crystal	space group	functional	density ρ [g/cc]	mean nearest-neighbor separation [angstrom]	lattice parameter a [angstrom]	cell length b [angstrom]	c lattice constant [angstrom]	cell angle beta (conventional cell) [degrees]
TiSn$_{2}$S$_{4}$Se$_{2}$	C2/m	r²SCAN+rVV10	4.566	2.537	19.01	3.635	6.018	91.49